{"compound": "CsPO3", "space_group": "Pbcm", "method": "r2SCAN0", "net moment [μB/atom]": 0.00}
{"compound": "AgNiFe9F30", "space_group": "P-1", "method": "r2SCAN+U", "net moment [μB/atom]": 0.07}
{"compound": "Co16FeMn7Si8", "space_group": "Fm-3m", "method": "DFT-r2SCAN", "net moment [μB/atom]": 1.28}
{"compound": "HfAg2SiO5", "space_group": "Pnma", "method": "DFT-r2SCAN", "net moment [μB/atom]": 0.00}